DFT results

At the r²SCAN+SOC level, CrSi2-type HfSn₂ ((0001) plane strained biaxially by +2.4%) shows a mean atomic volume of 23.2 Å^3/atom.

According to PBE+D3(BJ), trigonal Nb₃ReS₄Se₄ (space group P3m1) has a mean atomic volume of 19.5 Å^3/atom.

According to DFT (PBEsol), trigonal Co₃Rh₃Ru₂ (space group P3m1) ((0001) plane strained biaxially by +3%) has a mean atomic volume of 13.0 Å^3/atom.

According to GFN1-xTB (tight binding), SnGe (space group Cm) (+0.5% biaxial strain in the (001) plane) has a mean atomic volume of 20.7 Å^3/atom.